Within optB88-vdW, a neutral Si interstitial in NiSi2 (Fm-3m) (24-atom cell, Si-rich) (remark: doubtful: it includes the strain energy of another functional's geometry) is found to have a defect formation enthalpy ΔHf of 5.6 eV. V_Pt× (site 1 of 2) in Pt3Ag (Cmmm) (Pt-rich chemical potentials, 32 atoms per supercell, biaxial ε∥ = +0.5% in (110)) was studied in PET-OMAD-S (machine-learned potential), where its defect formation enthalpy ΔHf equals 1.3 eV.